According to r2SCAN+rVV10, the reaction O-H* + CoCp(CO)2 → O-Co(CO)2* + CpH (CoCp(CO)2 = dicarbonyl(cyclopentadienyl)cobalt) at a full inhibitor layer of bis(dimethylamino)dimethylsilane (bound by SiMe2(NMe2)2 + H* → SiC4H12N* + C2H7N; 2.1 per nm²), less one molecule per cell, on a-SiO<sub>2</sub> slab with 4.1 surface OH per nm² (slab cell with a surface area of 1.45 nm²) (remark: one patch of a glass that a learned potential made; the reference layer relaxed to a lower form; the slab has a lower form) has a Bader atomic charge of the O atom taking part in the reaction, at the transition state of -1.47 e, a Bader atomic charge of the H atom taking part in the reaction, at the transition state of 0.43 e, a Bader atomic charge of the Co atom taking part in the reaction, at the transition state of 0.81 e and a Bader atomic charge of the C atom taking part in the reaction, at the transition state of -0.16 e.
According to r2SCAN+rVV10, the reaction OH* + BuSH → SBu* + H2O (BuSH = butanethiol) on hydroxylated m-HfO<sub>2</sub>(-111) (2.3 terminal OH/nm², 2.3 bridging OH/nm²) (slab cell with a surface area of 1.31 nm²) has a Bader atomic charge of the O atom taking part in the reaction, at the transition state of -1.22 e, a Bader atomic charge of the S atom taking part in the reaction, at the transition state of -0.43 e and a Bader atomic charge of the H atom taking part in the reaction, at the transition state of 0.37 e.